First-principles data

* ScHfInGa (P4mm, no. 99): DFT-r2SCAN sizes of spin moments (with spin-orbit coupling, Sc) 0.36 μB, net spin moment (with spin-orbit coupling) 0.60 μB per formula unit
* LiCuV4O12 (C2, no. 5): DFT-r2SCAN effective density of valence states at 300 K 8.6e+19 per cm³, distance to the next valence band of its spin 0.14 eV, distance to the valence top of the other spin 0.14 eV
* LaCuGeF (P4/nmm, no. 129): DFT-r2SCAN absorption of a small sphere in water (400 to 700 nm) 14 μm²/μm³, absorption of a small sphere in water (700 to 1350 nm) 8.3 μm²/μm³
* LaPd3Bi3 (P6_3/m, no. 176): r2SCAN+rVV10 electrons per atom (filled shells, La 5d) 2.0, band centre from the Fermi level (filled shells, La 5d) -2.47 eV, electrons per atom (filled shells, La 4f) 0.2, band centre from the Fermi level (filled shells, La 4f) -2.30 eV, electrons per atom (filled shells, Pd 4d) 9.3, band centre from the Fermi level (filled shells, Pd 4d) -3.06 eV
* Mg6RhPd5 (Cmmm, no. 65): DFT-r2SCAN permittivity at 633 nm (ε1) -9.4, permittivity at 633 nm (ε2) 13
* Sc3Co2NiSn3 (P-62m, no. 189): DFT-r2SCAN unscreened plasma energy of free electrons 2.34 eV, least unscreened plasma energy over polarisations 1.76 eV, lowest plasmon 15.23 eV, sunlight absorbed by an opaque piece 48 %, daylight through a 10 nm film 19 %, width of hyperbolic range 0.00 eV
* Ni8PdPt6 (C2/m, no. 12): DFT-r2SCAN mean Bader basin volume (Ni) 10.3 Å³, mean Bader basin volume (Pd) 13.9 Å³, mean Bader basin volume (Pt) 16.4 Å³
* SmCuSn (P6_3/mmc, no. 194): DFT-r2SCAN mean Bader charge (Sm) 1.53 e, mean Bader charge (Cu) -0.51 e, mean Bader charge (Sn) -1.02 e
* SrVF6 (P-1, no. 2): r2SCAN+U bulk modulus 50 GPa
* PdPt4S8 (R-3m, no. 166): DFT-HSE06 calculated band gap with spin-orbit coupling 0.00 eV
* Y4PtSe2S (P2/m, no. 10): DFT-r2SCAN reflectance (450 nm) 26 %, reflectance (550 nm) 27 %, reflectance (633 nm) 26 %, reflectance (650 nm) 28 %
* C11H8O3 (C2/c, no. 15): r2SCAN+rVV10 calculated least direct gap 2.17 eV
* V3SI7 (Cm, no. 8): r2SCAN+U+rVV10 field gradient Vzz (S) 0.85 ×10²¹ V/m², field gradient's asymmetry (S) 0.65, quadrupole coupling size (S) 1.43 MHz, highest NQR line (S) 0.764 MHz
* La2ONBr (C2/m, no. 12): DFT-r2SCAN hole mass (along b) 0.97 m_e, hole mass (along a) 3.2 m_e, hole mass (normal to the ab plane) 24 m_e
* SrLa2YRu (P4/mmm, no. 123): DFT-r2SCAN mean interband ε2 from 800 to 2500 nm 32
* Sc6Zn23Si (Fm-3m, no. 225): DFT-r2SCAN unscreened plasma energy of free electrons 3.25 eV, lowest plasmon 13.30 eV, plasmonic quality −ε1/ε2 at 633 nm 0.18, sunlight absorbed by an opaque piece 37 %, daylight through a 10 nm film 24 %, mean interband ε2 from 800 to 2500 nm 54